| Crystal | Case | Functional | Remark | Result |
|---|---|---|---|---|
| β-Si3N4(0001) functionalized with NH2 at 6.0/nm² and NH at 6.0/nm² | band of the C-H stretch of CH2 bonded to C and N (the lower in wavenumber of 2 such; 4 modes per cell) at the reacting site after the step N-H* + Hf(NEtMe)4 → N-Hf(NEtMe)3* + HNEtMe, 1.5 nm² cell | rev-vdW-DF2 | not checked against measurements; the product may have lower forms | infrared intensity (per cell, field normal to the surface) 28 km/mol |
| gas-phase reaction Co(CO)4 → Co(CO)3 + CO | - | PBE0-D3(BJ) | - | Co-C distance to the leaving ligand in the reactant 1.819 Å; total Wiberg-Mayer bond order to the leaving ligand 0.69; relaxed force constant of the bond that breaks 206 N/m; Bader charge on the leaving ligand in the reactant -0.13 e; electronic dissociation energy to unrelaxed fragments 152 kJ/mol |